Computed values

| compound | system | theory | remark | result |
|---|---|---|---|---|
| B–Cd pair (neutral atoms, isolated) | lowest electronic state found, classical scattering by the repulsive part of the potential, by centre-of-mass energy | scalar-relativistic r2SCAN | not checked against measurements | momentum-transfer cross section (at 100 eV) 2.48 Å²; momentum-transfer cross section (at 300 eV) 1.42 Å²; momentum-transfer cross section (at 1000 eV) 0.658 Å²; momentum-transfer cross section (at 3000 eV) 0.281 Å² |
| bare Mo(110) | surface Mo atom (bonded to H and 10 Mo; level with the adsorbate-free surface's top heavy atom; one of 3 alike) beside adsorbed atomic H, coverage 0.89 per nm² | PBEsol ΔSCF on r2SCAN+rVV10 geometries | - | core-level Mo 3d5/2 binding energy (from the Fermi level, calibrated to one measured line) 227.72 eV; core-level Mo 3d5/2 binding-energy shift (relative to the substrate's own line) -0.17 eV |